Simulation summary

formula, space group, method, result
KIn2PuBr6, R3, r2SCAN+U, average K Bader charge 0.86 e; average In Bader charge 0.75 e; average Pu Bader charge 1.95 e; average Br Bader charge -0.72 e
C4H5CdN2O4P, P21/c, r2SCAN+rVV10, average Cd Bader charge 1.42 e; average C Bader charge 0.41 e; average P Bader charge 3.70 e; average O Bader charge -1.45 e; average N Bader charge -1.28 e; average H Bader charge 0.31 e
KCuSeBr6, C2, r2SCAN+rVV10, average K Bader charge 0.86 e; average Cu Bader charge 0.64 e; average Se Bader charge 0.83 e; average Br Bader charge -0.39 e
LaAu3Ga3, Pmmn, r²SCAN, average La Bader charge 1.65 e; average Au Bader charge -0.95 e; average Ga Bader charge 0.40 e
Pt5TlSi, P4/mmm, r²SCAN, average Pt Bader charge -0.48 e; average Tl Bader charge 0.71 e; average Si Bader charge 1.70 e
Rb4CdSb2, R-3m, r2SCAN+rVV10, average Rb Bader charge 0.73 e; average Cd Bader charge -0.18 e; average Sb Bader charge -1.38 e
BaCd2, Imma, r²SCAN, average Ba Bader charge 1.16 e; average Cd Bader charge -0.58 e
SrZrBi3, Pbcm, r2SCAN+rVV10, average Sr Bader charge 1.38 e; average Zr Bader charge 1.28 e; average Bi Bader charge -0.89 e
SrRhGa2, R-3m, r²SCAN, average Sr Bader charge 1.39 e; average Rh Bader charge -1.22 e; average Ga Bader charge -0.08 e
AuGeSe3, C2/m, r2SCAN+rVV10, average Au Bader charge 0.15 e; average Ge Bader charge 0.94 e; average Se Bader charge -0.36 e
Ba2ThPuS6, P21/c, r2SCAN+rVV10, average Ba Bader charge 1.52 e; average Th Bader charge 2.36 e; average Pu Bader charge 1.99 e; average S Bader charge -1.23 e
Ba2ErCu3O7, Pmmm, r²SCAN, average Ba Bader charge 1.55 e; average Er Bader charge 2.21 e; average Cu Bader charge 1.12 e; average O Bader charge -1.24 e